DFT results

TlCoScF6 in C2/m
functional: r²SCAN+U
mean net atomic charge of Tl from Bader analysis: 0.90 e
mean net atomic charge of Co from Bader analysis: 1.56 e
mean net atomic charge of Sc from Bader analysis: 2.25 e
mean net atomic charge of F from Bader analysis: -0.79 e

ZrNb2As in Cmcm
functional: r2SCAN meta-GGA
CIELAB lightness L*: 77
CIELAB a*: -1
b* value: 2
C*ab: 3

Gd6CrSi2S14 in P1
functional: r2SCAN meta-GGA
mn* at 7° to the bc-plane normal: 3.4 m_0
electron effective mass along a direction 8° from [01−1]: 5.2 m_0
electron effective mass along a direction 5° from [011]: 16 m_0

C28H36N12 in P-1
functional: r²SCAN+rVV10
volume per atom: 9 Å^3/atom

Sc8C3OSe4 in R-3m
functional: r2SCAN meta-GGA
product of resistivity and electron mean free path along the least favourable axis: 35.5 ×10⁻¹⁶ Ω m²

CaTaWO6 in P42nm
functional: r²SCAN+U
W–O nearest-neighbor distance: 1.91 Å
Ta–O nearest-neighbor distance: 1.94 Å
Ca–O nearest-neighbor distance: 2.22 Å

Ba2CuN2 in I4/mmm
functional: r2SCAN meta-GGA
site-projected magnetic moment of Cu: 0.24 μ_B
site-projected magnetic moment of N: 0.29 μ_B

MgCu2Si in Cmcm
functional: r2SCAN meta-GGA
stiffness coefficient c11: 163 GPa
stiffness coefficient c12: 75.8 GPa
stiffness coefficient c13: 41.5 GPa
stiffness coefficient c22: 149 GPa
stiffness coefficient c23: 48.2 GPa
stiffness coefficient c33: 177 GPa

Sr2AuSn6 in Amm2
functional: r2SCAN meta-GGA
partial DOS of Sr 4d states at EF per eV and Sr atom: 0.36
partial DOS of Au 5d states at EF per eV and Au atom: 0.068
partial DOS of Sn 5s states at EF per eV and Sn atom: 0.038
partial DOS of Sn 5p states at EF per eV and Sn atom: 0.34

Sr2CuAu6Sn in C2/m
functional: r2SCAN meta-GGA
small-sphere absorption in water over the 400–700 nm range: 26 μm²/μm³
small-sphere absorption in water over the 700–1350 nm range: 4.5 μm²/μm³

TlCuMnS3 in P21/m
functional: r2SCAN meta-GGA
mean net atomic charge of Tl from Bader analysis: 0.66 e
mean net atomic charge of Cu from Bader analysis: 0.52 e
mean net atomic charge of Mn from Bader analysis: 1.34 e
mean net atomic charge of S from Bader analysis: -0.84 e

KEu(SO4)2 in P-1
functional: r2SCAN meta-GGA
occupation n_3p per K atom: 6.0
K 3p-band center vs. VBM (occupied states): -10.91 eV
occupation n_5d per Eu atom: 1.1
Eu 5d-band center vs. VBM (occupied states): -4.28 eV
occupation n_4f per Eu atom: 6.2
Eu 4f-band center vs. VBM (occupied states): -0.93 eV

LaPt2Sb2 in P21/m
functional: r2SCAN meta-GGA
stiffness coefficient c11: 149 GPa
stiffness coefficient c12: 98.4 GPa
stiffness coefficient c13: 99.5 GPa
stiffness coefficient c22: 149 GPa
stiffness coefficient c23: 92.9 GPa
stiffness coefficient c33: 153 GPa

SrCaAu4Sn2 in R-3m
functional: r2SCAN meta-GGA
electronic density of states at the Fermi level N(EF): 0.35 per eV per atom

Ta2Pd9Sn in P4/mmm
functional: r2SCAN meta-GGA
density of states at the Fermi energy including spin-orbit interaction: 0.55 per eV per atom

CdMn5Br12 in C2/m
functional: HSE06 hybrid DFT
calculated band gap: 4.1 eV